First-principles data

According to r2SCAN+rVV10 with HSE06 band edges, a C interstitial in 1T-hafnium disulfide (P3̄m1) (remark: a lower state may be missing; a charge may not be stable) has a ZPL energy for hole capture by the -1 charge state of 0.96 eV, a Franck-Condon shift d_FC for capture of a hole by a center of charge -1 of 0.63 eV, a mean phonon energy ħω for hole capture at q = -1 of 40 meV and a classical NMP hole-capture barrier (initial charge state -1) of 0.05 eV.
At the r2SCAN+rVV10 with HSE06 band edges level, Ti on Ga's site in zinc-blende GaSb (F-43m) (remark: an unsure finite-size correction; this method missed its lab check on levels) shows a ZPL energy for hole capture by the -1 charge state of 0.60 eV.
According to HSE, a Ti interstitial in zinc-blende silicon carbide (remark: a lower state may be missing; this method missed its lab check on levels) has a ZPL energy for hole capture by the +2 charge state of 1.20 eV, a Franck-Condon shift d_FC for capture of a hole by a center of charge +2 of 0.24 eV, a mean phonon energy ħω for hole capture at q = +2 of 94 meV, a lower bound on the electron–phonon coupling strength (Huang–Rhys S) for hole capture at defect charge +2 of 2.5, a classical NMP hole-capture barrier (initial charge state +2) of 0.97 eV and a photoluminescence peak energy for radiative recombination of a valence-band hole with the defect in charge state +2 of 0.96 eV.
At the DD-RSH-CAM level, a F interstitial in indium gallium zinc oxide (R3m) (remark: a lower state may be missing; this method missed its lab check on levels) shows a zero-phonon transition energy for electron capture by the q = 0 defect of 2.17 eV and a lattice relaxation energy for electron capture by the 0 charge state of 2.51 eV.